- Cr4TiVC4 [C2/m], on the lattice of Cr4HfVC4: r²SCAN density of states within about 0.2 eV of the Fermi level 0.767 states/eV per atom, spin polarisation near the Fermi level 46.04 %, largest spin moment on one atom 1.380 μB
- CdZrO2Br2 [P4mm]: LDA computed band gap 1.21 eV
- MoReSe₄ [P6̄m2, hexagonal]: rev-vdW-DF2 energy of formation -0.38 eV/atom
- RuCoAl2 [Fm-3m]: GGA-PBE energy of formation -0.64 eV/atom